## SnPbSb2O4Cl2 (space group Amm2)
DFT-PBEsol results
density: 6.495 g/cm³
mean distance to the nearest neighbour: 2.378 Å
lattice constant a: 5.422 Å
lattice constant b: 5.519 Å
lattice constant c: 12.04 Å
mean distance from Pb to its 4 nearest neighbours: 2.520 Å

## Hf3ZrPd4Cu4In4 (space group P-43m)
DFT-r2SCAN results
density: 10.85 g/cm³
mean distance to the nearest neighbour: 2.783 Å
lattice constant a: 6.465 Å
mean distance from Zr to its 8 nearest neighbours: 2.830 Å
mean distance from Hf to its 8 nearest neighbours: 2.789 Å

## triclinic AuBiF$_{12}$Sb (space group P1)
r²SCAN+D3(BJ) results
density: 5.781 g/cm³
mean distance to the nearest neighbour: 1.965 Å
lattice constant a: 5.031 Å
lattice constant b: 5.426 Å
lattice constant c: 8.687 Å
mean distance from Sb to its 6 nearest neighbours: 1.910 Å

## Zr2TiIr2RhIn3 (space group Amm2)
DFT-r2SCAN results
density: 10.78 g/cm³
mean distance to the nearest neighbour: 2.736 Å
lattice constant a: 3.207 Å
lattice constant b: 13.13 Å
lattice constant c: 7.771 Å
mean distance from Zr to its 13 nearest neighbours: 3.040 Å

## triclinic Ga$_{11}$Ge$_{6}$O$_{30}$Sc (space group P1)
DFT-r2SCAN results
density: 5.359 g/cm³
mean distance to the nearest neighbour: 1.817 Å
lattice constant a: 7.249 Å
lattice constant b: 7.276 Å
lattice constant c: 10.17 Å
mean distance from Sc to its 6 nearest neighbours: 2.085 Å

## Au5Cu3Ni (space group Fmm2)
DFT-PBEsol results
density: 15.73 g/cm³
mean distance to the nearest neighbour: 2.654 Å
lattice constant a: 3.674 Å
lattice constant b: 11.94 Å
lattice constant c: 11.87 Å
mean distance from Cu to its 12 nearest neighbours: 2.727 Å

## orthorhombic Au$_{8}$BiIn$_{4}$Sb$_{3}$ (space group Fmm2)
DFT-r2SCAN results
density: 11.62 g/cm³
mean distance to the nearest neighbour: 2.839 Å
lattice constant a: 8.650 Å
lattice constant b: 11.26 Å
lattice constant c: 15.31 Å
mean distance from Bi to its 6 nearest neighbours: 2.964 Å

## triclinic SSeY (space group P1)
DFT-HSE06 results
density: 4.489 g/cm³
mean distance to the nearest neighbour: 2.593 Å
mean distance from S to its nearest neighbour: 2.485 Å
mean distance from Se to its nearest neighbour: 2.507 Å